First-principles data

elementary step Al(CH$_3$)$_2$Cl(ads) + CuCl(ads) → Al(CH$_3$)$_2$Cl$_2$(ads) + Cu(ads) on η2-CuAl(001) (Al/Cu termination, axes b < c < a)
functional: rev-vdW-DF2
transition-state Cu–Cl bond length for the bond being broken: 3.57 Å
d$_{TS}$(Al-Cl), forming bond: 3.01 Å
ν‡ (magnitude of the imaginary frequency, fixed slab): 27 cm^-1
net charge on the adsorbate at the saddle point (Bader partitioning): -1.96 e
ΔE$_{ZPE}$‡ for the forward reaction: 0.00 eV

amorphous In-Ga-Zn oxide (In:Ga:Zn = 2:1:3), O atom (bonded to 1 In, 1 Ga and 2 Zn at 1.85 to 2.30 Å), defect-free, quenched sample 7
functional: r²SCAN
remark: such values missed their lab check; a learned potential made the glass
¹⁷O quadrupolar coupling constant C_Q: 1.83 MHz
quadrupole asymmetry parameter η: 0.56

trigonal yttrium oxide fluoride, Re$_{Y}$ center
functional: DD-RSH-CAM
shortest Re–O bond length, q = -2: 2.00 Å
distance of the Re atom from the lattice site, charge -2: 1.14 Å
shortest Re–O bond length, q = -3: 2.07 Å
distance of the Re atom from the lattice site, charge -3: 1.21 Å
shortest Re–O bond length, q = -4: 2.14 Å
distance of the Re atom from the lattice site, charge -4: 1.31 Å

clean Ta(110), ordered monolayer of the carboxylic acid C8H8O2 (R-COOH → RCOO* + ½ H2, R = benzyl), 3.72 molecules per nm², 2 per cell
functional: optB88-vdW on rev-vdW-DF2 geometries
remark: this kind of calculation missed its lab check; such changes were mostly too negative; noisy by about 0.05 eV; a carboxylate has bent over, and binds through its carbon too
work function shift ΔΦ on coating: -1.07 eV

copper (Cu) [Fm$\bar{3}$m], randomly distributed Zn_Cu substitutional defects, 5.8 per 100 lattice sites, atoms at rest, averaged over directions
functional: r2SCAN + Kubo-Greenwood on PBEsol geometries
electrical resistivity in the T → 0 limit: 1.2 uOhm cm
ρ$_{res}$/c (c = defect concentration): 0.21 μΩ cm per % of sites

oxygen vacancy in amorphous mixed In–Si oxide, metal ratio In:Si = 5:1, mean over sites
functional: r²SCAN
remark: a learned potential made the glass; probably too shallow; leaves out levels buried in the valence band, so may be too shallow; some of its traps are shallow in r2SCAN, and may ionise in a larger cell
E$_{KS}$ − E$_{CBM}$ for the filled defect level, q = 0: -0.69 eV

surface dissociation step Ti(NH)I$_3$* + * → TiNI$_3$* + H* on N/Ti-terminated TiN(100)
functional: harmonic transition-state theory on rev-vdW-DF2
remark: this method missed its lab check on barriers
base-10 logarithm of the forward reaction rate constant in s⁻¹ at 300 °C: 0.0

periclase (magnesium monoxide), Na$_{Mg}$-N$_{O}$ associate, charge +1, spin 1/2, about Cs symmetry, nucleus: O with 6 Mg at 2.09 to 2.15 Å, 2.71 Å from the atom with the most spin, mean of 2 alike
functional: r2SCAN on HSE06 geometries
remark: this charge is never the stable one; the sign means little, as η is near 1
oxygen-17 quadrupole coupling constant (QCC): -0.76 MHz

gaseous ReO2(NMe2), name: (dimethylamido)dioxorhenium
functional: G0W0@ωB97X-D3(BJ)//ωB97X-D3(BJ)
remark: not checked against measurements
ionisation energy of occupied level 19, counted from the highest, degenerate levels grouped: 29.2 eV

amorphous indium-zinc oxide (2:1 In:Zn), O atom (bonded to 4 In; 3.76 Å from the defect) at an O vacancy (charge +2; the missing O was bonded to 3 In and 1 Zn; nearest metals In at 2.0 Å, Zn at 2.4 Å, In at 2.5 Å, In at 2.6 Å and Zn at 3.2 Å)
functional: LAK on r2SCAN geometries
remark: such values missed their lab check; a learned potential made the glass
¹⁷O quadrupolar coupling constant C_Q: 2.20 MHz

180° domain wall of (100) orientation in ZrO$_2$ in its polar orthorhombic Pca2_1 structure, with the tetragonal pattern kept and the polar layers shifted by half a cell, at -1% biaxial strain across the polar axis
functional: HSE06 on r2SCAN+rVV10 geometries
remark: not checked against measurements; no true barrier, as the top lies below an end in this method
coherent domain-wall motion barrier per step, with O kept in its cation tetrahedron: -2.3 mJ/m²

gas-phase dissociative electron attachment e⁻ + RuH(hfac)(CO)2 → Ru(hfac)(CO)2⁻ + H, hfac: hexafluoroacetylacetonato
functional: r2SCAN-D4//ωB97X-D3(BJ)
remark: not checked against measurements
0 K thermochemical limit for the reaction: 0.13 eV

InAl3As4 [P-43m], Te on As's site, an ordered alloy
functional: DD-RSH-CAM
remark: a charge may not be stable; a further charge may be stable; this method missed its lab check
maximum stable charge state: 1 e
minimum stable charge q$_{min}$: -1 e

tetragonal P42/nmc Hf$_{0.5}$Zr$_{0.5}$O$_2$ with Sc and W substituting 12.5% and 6.25% of the cations, respectively, stress-free, one quasi-random Hf13Zr13Sc4W2O64 cell
functional: HSE06 on r2SCAN+rVV10 geometries
remark: not checked against measurements; the tetragonal cell is distorted, and is tetragonal only on average
ΔE$_{HOMO}$ relative to the polar Pca2_1 phase, aligned at the anions: -0.15 eV
ΔE$_C$ relative to the polar Pca21 phase (aligned at the anions): 0.67 eV

3C-carborundum, Ir$_{C}$ center, charge +1
functional: HSE06 (partly with r2SCAN force constants) + T-matrix
remark: not checked against measurements; the defect's scattering is probably a little low; a charged defect's resonance can depend on the cell's size; from a small supercell, whose images affect the defect strongly
ν$_{res}$, lowest resonant scattering frequency of phonons, sharp or broad, from phase shifts: 2.7 THz

iridium(IV) oxide (IrO$_2$) [P4$_2$/mnm], vacancy-mediated migration of Sc, on Ir's site, paired with a vacancy of Ir, rich limits set by the pure elements or spontaneous vacancies, ignoring other compounds
functional: optB86b-vdW on r2SCAN geometries
remark: the same calculation in r2SCAN missed its lab check; diffusion in real samples may be far faster
diffusion activation energy at the equilibrium vacancy concentration under Ir-rich conditions: 7.53 eV
diffusion activation energy at the equilibrium vacancy concentration under O-rich conditions: 4.69 eV